Calculated properties

According to DFT (r2SCAN), Cu2WO4 (space group P-1) has a wavenumber of the most intense infrared band of 792 cm-1, an integrated molar absorption coefficient of the strongest IR band of 410 km/mol, an infrared intensity sum of 4122 km/mol and a highest polar LO phonon frequency of 933 cm-1.
According to DFT (r2SCAN), LaSb5O12 (space group R-3m) has a wavenumber of the most intense infrared band of 641 cm-1, an integrated molar absorption coefficient of the strongest IR band of 5011 km/mol, an infrared intensity sum of 14219 km/mol and a highest polar LO phonon frequency of 812 cm-1.
According to r2SCAN+U and HSE06, BaCe2O4 (space group Pnma) has a wavenumber of the most intense infrared band of 209 cm-1, an integrated molar absorption coefficient of the strongest IR band of 1957 km/mol, an infrared intensity sum of 6076 km/mol and a highest polar LO phonon frequency of 555 cm-1.
At the DFT (r2SCAN) level, NaBaBO3 (space group C2/m) shows a wavenumber of the most intense infrared band of 1229 cm-1, an integrated molar absorption coefficient of the strongest IR band of 960 km/mol, an infrared intensity sum of 3134 km/mol and a highest polar LO phonon frequency of 1312 cm-1.
At the r2SCAN+U and HSE06 level, CrSnO4 (space group C2/m) shows a wavenumber of the most intense infrared band of 407 cm-1, an integrated molar absorption coefficient of the strongest IR band of 2454 km/mol, an infrared intensity sum of 8470 km/mol and a highest polar LO phonon frequency of 830 cm-1.
At the DFT (r2SCAN) level, YP3O9 (yttrium metaphosphate) (space group P21/m) shows a wavenumber of the most intense infrared band of 1031 cm-1, an integrated molar absorption coefficient of the strongest IR band of 1395 km/mol, an infrared intensity sum of 10464 km/mol and a highest polar LO phonon frequency of 1342 cm-1.
According to r2SCAN+U and HSE06, Zn2CoTa2O8 (space group C2/c) has a wavenumber of the most intense infrared band of 635 cm-1, an integrated molar absorption coefficient of the strongest IR band of 1246 km/mol, an infrared intensity sum of 11840 km/mol and a highest polar LO phonon frequency of 847 cm-1.
At the DFT (r2SCAN) level, K2TiO3 (potassium metatitanate) (space group Cmcm) shows a wavenumber of the most intense infrared band of 361 cm-1, an integrated molar absorption coefficient of the strongest IR band of 1918 km/mol, an infrared intensity sum of 3836 km/mol and a highest polar LO phonon frequency of 858 cm-1.
At the DFT (r2SCAN) level, BiScO3 (bismuth scandate) (space group Pnma) shows a wavenumber of the most intense infrared band of 287 cm-1, an integrated molar absorption coefficient of the strongest IR band of 584 km/mol, an infrared intensity sum of 5536 km/mol and a highest polar LO phonon frequency of 657 cm-1.
At the DFT (r2SCAN) level, IrSi3As2 (space group P1) shows a wavenumber of the most intense infrared band of 442 cm-1, an integrated molar absorption coefficient of the strongest IR band of 205 km/mol, an infrared intensity sum of 1526 km/mol and a highest polar LO phonon frequency of 518 cm-1.
At the DFT (r2SCAN) level, NaNbS2 (space group P63/mmc) shows a wavenumber of the most intense infrared band of 236 cm-1, an integrated molar absorption coefficient of the strongest IR band of 149 km/mol, an infrared intensity sum of 284 km/mol and a highest polar LO phonon frequency of 417 cm-1.
At the DFT (r2SCAN) level, Li2O2 (lithium peroxide) (space group P-6m2) shows a wavenumber of the most intense infrared band of 535 cm-1, an integrated molar absorption coefficient of the strongest IR band of 490 km/mol, an infrared intensity sum of 1318 km/mol and a highest polar LO phonon frequency of 715 cm-1.
According to DFT (r2SCAN), matsubaraite (Sr4Ti5Si4O22) (space group C2/m) has a wavenumber of the most intense infrared band of 237 cm-1, an integrated molar absorption coefficient of the strongest IR band of 5783 km/mol, an infrared intensity sum of 43413 km/mol and a highest polar LO phonon frequency of 1147 cm-1.
According to DFT (r2SCAN), BaErCuS3 (space group Cmcm) has a wavenumber of the most intense infrared band of 184 cm-1, an integrated molar absorption coefficient of the strongest IR band of 696 km/mol, an infrared intensity sum of 2007 km/mol and a highest polar LO phonon frequency of 315 cm-1.
According to r2SCAN+rVV10 and r2SCAN, TlLuSe2 (space group R-3m) has a wavenumber of the most intense infrared band of 128 cm-1, an integrated molar absorption coefficient of the strongest IR band of 615 km/mol, an infrared intensity sum of 957 km/mol and a highest polar LO phonon frequency of 201 cm-1.
According to r2SCAN+U and HSE06, MnTi2GeO6 (space group R3) has a wavenumber of the most intense infrared band of 284 cm-1, an integrated molar absorption coefficient of the strongest IR band of 5286 km/mol, an infrared intensity sum of 14468 km/mol and a highest polar LO phonon frequency of 736 cm-1.
According to DFT (r2SCAN), CuNb3O8 (space group P21/c) has a wavenumber of the most intense infrared band of 541 cm-1, an integrated molar absorption coefficient of the strongest IR band of 2442 km/mol, an infrared intensity sum of 21820 km/mol and a highest polar LO phonon frequency of 849 cm-1.
At the DFT (r2SCAN) level, Hf2Pt2AlBi (space group I-42d) shows a wavenumber of the most intense infrared band of 164 cm-1, an integrated molar absorption coefficient of the strongest IR band of 170 km/mol, an infrared intensity sum of 982 km/mol and a highest polar LO phonon frequency of 285 cm-1.
According to r2SCAN+rVV10 and r2SCAN, SiP2S6 (space group R3) has a wavenumber of the most intense infrared band of 307 cm-1, an integrated molar absorption coefficient of the strongest IR band of 1705 km/mol, an infrared intensity sum of 3768 km/mol and a highest polar LO phonon frequency of 582 cm-1.
At the r2SCAN+rVV10 and r2SCAN level, BaAu2GeSe2S2 (space group C2) shows a wavenumber of the most intense infrared band of 346 cm-1, an integrated molar absorption coefficient of the strongest IR band of 284 km/mol, an infrared intensity sum of 1249 km/mol and a highest polar LO phonon frequency of 379 cm-1.
According to DFT (r2SCAN), ZnC2O4 (zinc oxalate) (space group P21/c) has a wavenumber of the most intense infrared band of 1619 cm-1, an integrated molar absorption coefficient of the strongest IR band of 2378 km/mol, an infrared intensity sum of 3877 km/mol and a highest polar LO phonon frequency of 1761 cm-1.
According to DFT (r2SCAN), Ba2ZnMoO6 (space group Fm-3m) has a wavenumber of the most intense infrared band of 146 cm-1, an integrated molar absorption coefficient of the strongest IR band of 4736 km/mol, an infrared intensity sum of 11722 km/mol and a highest polar LO phonon frequency of 699 cm-1.
According to DFT (r2SCAN), Ag2AlAsS4 (space group P1) has a wavenumber of the most intense infrared band of 503 cm-1, an integrated molar absorption coefficient of the strongest IR band of 519 km/mol, an infrared intensity sum of 2636 km/mol and a highest polar LO phonon frequency of 526 cm-1.
At the r2SCAN and HSE06 level, CuP4O11 (space group P-1) shows a wavenumber of the most intense infrared band of 1046 cm-1, an integrated molar absorption coefficient of the strongest IR band of 1986 km/mol, an infrared intensity sum of 12566 km/mol and a highest polar LO phonon frequency of 1382 cm-1.
According to DFT (r2SCAN), RuIn3 (space group P42/mnm) has a wavenumber of the most intense infrared band of 246 cm-1, an integrated molar absorption coefficient of the strongest IR band of 538 km/mol, an infrared intensity sum of 2112 km/mol and a highest polar LO phonon frequency of 266 cm-1.
According to r2SCAN+rVV10 and HSE06, CsGdMnSe3 (space group Cmcm) has a wavenumber of the most intense infrared band of 127 cm-1, an integrated molar absorption coefficient of the strongest IR band of 285 km/mol, an infrared intensity sum of 959 km/mol and a highest polar LO phonon frequency of 265 cm-1.
At the r2SCAN+rVV10 and HSE06 level, C4H4CuN4O6 (space group Pmna) shows a wavenumber of the most intense infrared band of 1497 cm-1, an integrated molar absorption coefficient of the strongest IR band of 1809 km/mol, an infrared intensity sum of 4981 km/mol and a highest polar LO phonon frequency of 3215 cm-1.
According to DFT (r2SCAN), Ag3(SeO4)F (space group P-43m) has a wavenumber of the most intense infrared band of 813 cm-1, an integrated molar absorption coefficient of the strongest IR band of 1791 km/mol, an infrared intensity sum of 2977 km/mol and a highest polar LO phonon frequency of 849 cm-1.
At the r2SCAN and HSE06 level, BaCaFeN2 (space group C2/m) shows a wavenumber of the most intense infrared band of 584 cm-1, an integrated molar absorption coefficient of the strongest IR band of 1512 km/mol, an infrared intensity sum of 3408 km/mol and a highest polar LO phonon frequency of 683 cm-1.
According to r2SCAN+rVV10 and r2SCAN, ScOBr (space group Pmmn) has a wavenumber of the most intense infrared band of 433 cm-1, an integrated molar absorption coefficient of the strongest IR band of 929 km/mol, an infrared intensity sum of 2108 km/mol and a highest polar LO phonon frequency of 640 cm-1.
At the r2SCAN+rVV10 and r2SCAN level, NH4Be2(BO3)F2 (ABBF) (space group R3) shows a wavenumber of the most intense infrared band of 1303 cm-1, an integrated molar absorption coefficient of the strongest IR band of 2126 km/mol, an infrared intensity sum of 8971 km/mol and a highest polar LO phonon frequency of 3562 cm-1.
At the r2SCAN+U level, Rb2NiF6 (rubidium hexafluoronickelate(IV)) (space group Fm-3m) shows a wavenumber of the most intense infrared band of 646 cm-1, an integrated molar absorption coefficient of the strongest IR band of 738 km/mol, an infrared intensity sum of 963 km/mol and a highest polar LO phonon frequency of 675 cm-1.